First-principles data

[DFT (PBE)] rock-salt HfC, at 4 GPa: density of states within about 0.2 eV of the Fermi level = 0.137 states/eV per atom
[r2SCAN meta-GGA] HfZrW2N4 (space group I-4m2): formation energy = -0.85 eV/atom
[PET-OMat-S (machine-learned potential)] ordered Ta0.5Nb0.5Mo (space group Fm-3m): longitudinal speed of sound in a polycrystal = 5.064 km/s, transverse speed of sound in a polycrystal = 2.237 km/s, elastic Debye temperature = 293.0 K
[AM05] TaNbC (space group P3m1), 1 + 1 superlattice: resistivity times mean free path, ρλ (along c) = 25.20 10⁻¹⁶ Ω m²